Computed values

formula & space group & case & functional & remark & highest phonon wavenumber at q = 0 (without LO–TO splitting) [1/cm] \\
\hline
As4Cd2GeSn & I-42m, #121 & - & r²SCAN & without LO-TO splitting & 261 \\
Br6HfRb2 & I4/m, #87 & - & r²SCAN & without LO-TO splitting & 204 \\
SiBr2Cl & C2/m & at 1.5 GPa & LDA & without LO-TO splitting & 597 \\
Al4Co & I4/mmm, #139 & - & r²SCAN & without LO-TO splitting & 348 \\
CaMgBi & I4/mmm & - & r²SCAN & without LO-TO splitting & 236 \\
Ag2GeOTe2 & Cmc2_1, #36 & - & r²SCAN & without LO-TO splitting & 785 \\
ScAl3N4 & P3m1 & -1% biaxial strain in the (0001) plane & PBEsol & without LO-TO splitting & 805 \\
PdPt2Sc2Zr & C2/c, #15 & - & PBEsol & without LO-TO splitting & 238 \\
KIF2 & P63/mmc & -3% biaxial strain in the (10-10) plane & HSE06 & without LO-TO splitting & 486 \\
Ta3W6NbMo2 & Immm & - & PET-OMat-S (machine-learned potential) & without LO-TO splitting & 248 \\
Ti2Mo & I4/mmm & - & r²SCAN & without LO-TO splitting & 277 \\
CaCl2O4Sb2Sr & Amm2, #38 & - & HISS+SOC & without LO-TO splitting & 652 \\